| compound | case | functional | remark | phononic thermal conductivity at room temperature with 1 × 10²¹ defects per cubic centimetre [W/m-K] |
|---|---|---|---|---|
| 3C-silicon carbide | Ru replacing C, electrically neutral | r2SCAN + T-matrix and Boltzmann transport | this method missed its lab check; may not be converged in the phonon mesh; rough, as it's largely extrapolated to long waves | 62.2 |